According to LAK on r2SCAN geometries, an O atom (bonded to 4 In; 3.63 Å from the defect) at an O vacancy holding two H (charge +2; as one H on metal and a hydroxyl; the missing O was bonded to 4 In; nearest metals In at 2.1 Å, In at 2.1 Å, In at 2.4 Å, In at 2.6 Å and In at 3.5 Å) in amorphous In2O3 (remark: such values missed their lab check; a learned potential made the glass) has a quadrupole coupling C_Q of ¹⁷O of 4.04 MHz.

At the LAK on r2SCAN geometries level, an O atom (bonded to 4 Zn; 2.71 Å from the defect) at interstitial H (charge -1; as H on metal; nearest metals Zn at 1.7 Å, Ga at 1.8 Å, Zn at 3.1 Å, Zn at 3.2 Å and Ga at 3.2 Å) in amorphous Ga-Zn oxide (Ga:Zn = 1:1) (remark: such values missed their lab check; a learned potential made the glass; usually not the lowest form at this charge) shows a quadrupole coupling C_Q of ¹⁷O of 0.43 MHz.

At the DFT (r2SCAN) level, an O atom (bonded to 1 In, 2 Ga and 1 Zn; 2.98 Å from the defect) at an O vacancy holding two H (charge 0; as two H on metals; the missing O was bonded to 1 In, 1 Ga and 1 Zn; nearest metals Zn at 2.1 Å, Ga at 2.2 Å, In at 2.6 Å, Ga at 2.8 Å and Zn at 3.1 Å) in amorphous indium gallium zinc oxide with an atomic ratio of In:Ga:Zn = 1:4:1 (remark: such values missed their lab check; a learned potential made the glass) shows a quadrupole coupling C_Q of ¹⁷O of 2.62 MHz and a field-gradient asymmetry η of 0.55.

At the HSE06 on r2SCAN geometries level, an O atom (bonded to 2 In and 2 Zn at 1.98 to 2.17 Å) in a-InZnO (In:Zn = 1:1) (defect-free, melt-quenched sample 6) (remark: such values missed their lab check; a learned potential made the glass; the sign means little, as η is near 1) shows a quadrupole coupling C_Q of ¹⁷O of 3.23 MHz.

At the LAK on r2SCAN geometries level, an O atom (bonded to 1 In and 3 Zn; to 1 In and 2 Zn without the defect; 2.95 Å from the defect) at an O vacancy holding two H (charge 0; as two H on metals; the missing O was bonded to 4 Zn; nearest metals Zn at 1.9 Å, Zn at 1.9 Å, Zn at 2.3 Å, Zn at 2.4 Å and Zn at 3.1 Å) in amorphous In-Zn oxide (In:Zn = 1:5) (remark: such values missed their lab check; a learned potential made the glass) shows a quadrupole coupling C_Q of ¹⁷O of 3.70 MHz.

At the DFT (r2SCAN) level, an O atom (bonded to 3 In and 1 Zn; 2.94 Å from the defect) at an O vacancy with one H 2.6 Å away (charge -1; as H on metal; the missing O was bonded to 1 In, 1 Ga and 2 Zn; the metals nearest to the vacant site are Ga at 1.6 Å, In at 1.7 Å, Zn at 2.2 Å, Zn at 2.3 Å and Zn at 3.6 Å) in amorphous indium gallium zinc oxide with an atomic ratio of In:Ga:Zn = 2:1:1 (remark: such values missed their lab check; a learned potential made the glass; metals trap two of the electrons, and in HSE06 such forms are almost never as stable as charge +1) shows a quadrupole coupling C_Q of ¹⁷O of -2.23 MHz and a field-gradient asymmetry η of 0.82.

At the DFT (r2SCAN) level, an O atom (bonded to 3 Ga and 1 Zn; 3.34 Å from the defect) at an O vacancy holding two H (charge 0; as two H on metals; the missing O was bonded to 3 Ga; nearest metals Ga at 1.7 Å, Ga at 1.9 Å, Ga at 2.1 Å, Zn at 2.9 Å and Ga at 3.0 Å) in a-GaZnO (Ga:Zn = 5:1) (remark: such values missed their lab check; a learned potential made the glass) shows a quadrupole coupling C_Q of ¹⁷O of 2.97 MHz and a field-gradient asymmetry η of 0.31.

According to DFT (r2SCAN), an O atom (bonded to 2 In and 1 Ga; 3.96 Å from the defect) at interstitial H (charge -1; as a hydroxyl; nearest metals Ga at 2.3 Å, Zn at 2.5 Å, Ga at 2.5 Å, Ga at 2.8 Å and Zn at 3.0 Å) in amorphous indium gallium zinc oxide with an atomic ratio of In:Ga:Zn = 1:1:2 (remark: such values missed their lab check; a learned potential made the glass; metals trap two of the electrons, and in HSE06 such forms are almost never as stable as charge +1; includes a lasting rearrangement of the glass) has a quadrupole coupling C_Q of ¹⁷O of 4.19 MHz and a field-gradient asymmetry η of 0.38.

According to DFT (r2SCAN), an O atom (bonded to 2 In and 2 Zn at 2.08 to 2.16 Å) in amorphous indium gallium zinc oxide with an atomic ratio of In:Ga:Zn = 5:1:6 (defect-free, melt-quenched sample 7) (remark: such values missed their lab check; a learned potential made the glass) has a quadrupole coupling C_Q of ¹⁷O of 2.67 MHz and a field-gradient asymmetry η of 0.38.

According to DFT (r2SCAN), an O atom (bonded to 3 In and 1 Ga at 1.97 to 2.49 Å) in amorphous indium gallium zinc oxide with an atomic ratio of In:Ga:Zn = 2:3:1 (defect-free, melt-quenched sample 7) (remark: such values missed their lab check; a learned potential made the glass) has a quadrupole coupling C_Q of ¹⁷O of -2.08 MHz and a field-gradient asymmetry η of 0.31.

According to HSE06 on r2SCAN geometries, an O atom (bonded to 3 In and 1 Ga; 3.73 Å from the defect) at an O vacancy with one H 3.2 Å away (charge -1; as H on metal; the missing O was bonded to 4 In; the metals nearest to the vacant site are In at 1.8 Å, In at 1.8 Å, In at 2.4 Å, In at 3.8 Å and In at 3.8 Å) in a-InGaO (In:Ga = 3:1) (remark: such values missed their lab check; a learned potential made the glass; metals trap two of the electrons, and in HSE06 such forms are almost never as stable as charge +1) has a quadrupole coupling C_Q of ¹⁷O of 4.02 MHz.

According to HSE06 on r2SCAN geometries, an O atom (bonded to 2 In and 1 Ga; to 3 In and 1 Ga without the defect; 2.85 Å from the defect) at an O vacancy (charge +2; the missing O was bonded to 1 In, 1 Ga and 1 Zn; nearest metals In at 2.2 Å, Ga at 2.5 Å, Zn at 2.7 Å, Zn at 2.7 Å and In at 3.5 Å) in amorphous indium gallium zinc oxide with an atomic ratio of In:Ga:Zn = 3:2:1 (remark: such values missed their lab check; a learned potential made the glass) has a quadrupole coupling C_Q of ¹⁷O of 3.08 MHz.

According to LAK on r2SCAN geometries, an O atom (bonded to 3 In and 1 Ga; 2.65 Å from the defect) at interstitial H (charge +1; as a hydroxyl; nearest metals In at 2.5 Å, In at 2.5 Å, In at 2.8 Å, In at 3.0 Å and In at 3.1 Å) in a-InGaO (In:Ga = 2:1) (remark: such values missed their lab check; a learned potential made the glass) has a quadrupole coupling C_Q of ¹⁷O of 2.33 MHz.

At the LAK on r2SCAN geometries level, an O atom (bonded to 1 Ga and 2 Zn; 2.73 Å from the defect) at interstitial H (charge -1; as H on metal; nearest metals Zn at 1.7 Å, Ga at 1.9 Å, Zn at 2.1 Å, Ga at 2.4 Å and Zn at 2.9 Å) in amorphous indium gallium zinc oxide with an atomic ratio of In:Ga:Zn = 1:3:6 (remark: such values missed their lab check; a learned potential made the glass; usually not the lowest form at this charge) shows a quadrupole coupling C_Q of ¹⁷O of 4.33 MHz.

According to HSE06 on r2SCAN geometries, an O atom (bonded to 1 In and 3 Zn; 3.62 Å from the defect) at an O vacancy holding one H (charge -1; as H on metal; the missing O was bonded to 4 Zn; nearest metals Zn at 1.8 Å, Zn at 1.8 Å, Zn at 2.0 Å, Zn at 2.1 Å and Zn at 2.9 Å) in amorphous In-Zn oxide (In:Zn = 1:2) (remark: such values missed their lab check; a learned potential made the glass; it may ionize in a larger cell; metals trap two of the electrons, and in HSE06 such forms are almost never as stable as charge +1) has a quadrupole coupling C_Q of ¹⁷O of 3.00 MHz.

According to HSE06 on r2SCAN geometries, an O atom (bonded to 2 In and 1 Zn; 2.95 Å from the defect) at an O vacancy holding two H (charge +2; as one H on metal and a hydroxyl; the missing O was bonded to 2 In, 1 Ga and 1 Zn; nearest metals Zn at 2.0 Å, In at 2.2 Å, In at 2.3 Å, Ga at 2.5 Å and In at 3.4 Å) in amorphous indium gallium zinc oxide with an atomic ratio of In:Ga:Zn = 1:2:1 (remark: such values missed their lab check; a learned potential made the glass) has a quadrupole coupling C_Q of ¹⁷O of 5.05 MHz.

At the HSE06 on r2SCAN geometries level, an O atom (bonded to 2 In and 2 Zn; 3.80 Å from the defect) at interstitial H (charge -1; as H on metal; nearest metals In at 1.8 Å, Zn at 2.4 Å, Zn at 2.5 Å, In at 2.8 Å and Zn at 3.0 Å) in amorphous indium gallium zinc oxide with an atomic ratio of In:Ga:Zn = 2:1:3 (remark: such values missed their lab check; a learned potential made the glass; usually not the lowest form at this charge) shows a quadrupole coupling C_Q of ¹⁷O of 1.56 MHz.

According to LAK on r2SCAN geometries, an O atom (bonded to 2 Ga and 2 Zn; 3.78 Å from the defect) at an O vacancy (charge 0; the missing O was bonded to 2 Ga and 1 Zn; nearest metals Ga at 1.4 Å, Zn at 1.7 Å, Ga at 1.8 Å, Zn at 3.3 Å and Ga at 3.5 Å) in a-GaZnO (Ga:Zn = 2:1) (remark: such values missed their lab check; a learned potential made the glass) has a quadrupole coupling C_Q of ¹⁷O of -2.54 MHz.

At the DFT (r2SCAN) level, an O atom (bonded to 3 In; 3.33 Å from the defect) at interstitial H (charge -1; as H on metal; nearest metals In at 1.9 Å, In at 2.0 Å, In at 2.8 Å, Zn at 3.0 Å and In at 3.2 Å) in a-InZnO (In:Zn = 5:1) (remark: such values missed their lab check; a learned potential made the glass; usually not the lowest form at this charge; includes a lasting rearrangement of the glass) shows a quadrupole coupling C_Q of ¹⁷O of 4.91 MHz and a field-gradient asymmetry η of 0.72.

At the DFT (r2SCAN) level, an O atom (bonded to 1 In, 1 Ga and 1 Zn; 3.12 Å from the defect) at interstitial H (charge -1; as a hydroxyl; nearest metals Zn at 2.5 Å, In at 2.8 Å, In at 3.0 Å, In at 3.1 Å and Zn at 3.2 Å) in amorphous In-Ga-Zn oxide (In:Ga:Zn = 2:1:2) (remark: such values missed their lab check; a learned potential made the glass; metals trap two of the electrons, and in HSE06 such forms are almost never as stable as charge +1) shows a quadrupole coupling C_Q of ¹⁷O of 4.56 MHz and a field-gradient asymmetry η of 0.55.

According to DFT (r2SCAN), an O atom (bonded to 2 In and 1 Ga at 1.84 to 2.13 Å) in a-InGaO (In:Ga = 1:1) (defect-free, melt-quenched sample 8) (remark: such values missed their lab check; a learned potential made the glass) has a quadrupole coupling C_Q of ¹⁷O of 5.53 MHz and a field-gradient asymmetry η of 0.42.

At the DFT (r2SCAN) level, an O atom (bonded to 3 In and 1 Zn; 2.91 Å from the defect) at interstitial H (charge +1; as a hydroxyl; nearest metals Zn at 2.4 Å, Zn at 2.5 Å, Zn at 2.5 Å, In at 2.6 Å and In at 2.7 Å) in amorphous indium gallium zinc oxide with an atomic ratio of In:Ga:Zn = 5:1:3 (remark: such values missed their lab check; a learned potential made the glass; the structure isn't a minimum in HSE06; includes a lasting rearrangement of the glass) shows a quadrupole coupling C_Q of ¹⁷O of 4.16 MHz and a field-gradient asymmetry η of 0.78.

At the LAK on r2SCAN geometries level, an O atom (bonded to 4 In; 2.99 Å from the defect) at interstitial H (charge -1; as a hydroxyl; nearest metals In at 2.4 Å, In at 2.7 Å, In at 2.7 Å, In at 2.8 Å and Zn at 2.8 Å) in a-InZnO (In:Zn = 2:1) (remark: such values missed their lab check; a learned potential made the glass; the structure isn't a minimum in HSE06; it may ionize in a larger cell; metals trap two of the electrons, and in HSE06 such forms are almost never as stable as charge +1) shows a quadrupole coupling C_Q of ¹⁷O of -1.02 MHz.

According to DFT (r2SCAN), an O atom (bonded to 3 In and 1 Zn; 3.51 Å from the defect) at interstitial H (charge +1; as a hydroxyl; nearest metals Zn at 2.5 Å, In at 2.8 Å, In at 2.9 Å, In at 3.0 Å and In at 3.0 Å) in amorphous indium gallium zinc oxide with an atomic ratio of In:Ga:Zn = 10:1:1 (remark: such values missed their lab check; a learned potential made the glass; the structure isn't a minimum in HSE06; includes a lasting rearrangement of the glass) has a quadrupole coupling C_Q of ¹⁷O of 3.42 MHz and a field-gradient asymmetry η of 0.69.